We ran r²SCAN on MnPdPtO6 (P-31c) and found that its unsigned on-site spin magnetic moment (Mn, w/ SOC) is 2.45 Bohr magnetons.

We ran r2SCAN+rVV10 on C4H6N3NaO6 (P2_1/c) and found that its mean Bader effective charge Q_B of Na is 0.90 e, its mean Bader effective charge Q_B of C is 1.13 e, its mean Bader effective charge Q_B of O is -1.26 e, its mean Bader effective charge Q_B of N is -0.53 e and its mean Bader effective charge Q_B of H is 0.62 e.

When Sc3ZrCo8 (R3m) is calculated with r²SCAN, the magnetic moment on the zirconium atom is -0.44 Bohr magnetons.

We ran r²SCAN on LaRuGeN (P4/nmm) and found that its ε′(633 nm) is 10 and its imaginary part of the dielectric constant at a wavelength of 633 nm is 10.